First-principles data

Crystal, Space group, System, Theory, Adsorption energy of N by r2SCAN [eV], Adsorption energy of O by r2SCAN [eV], Adsorption energy of N less that of O by r2SCAN [eV]
GeTc3(100) surface, C2/m, slab: large, r²SCAN, -1.72, -1.28, -0.44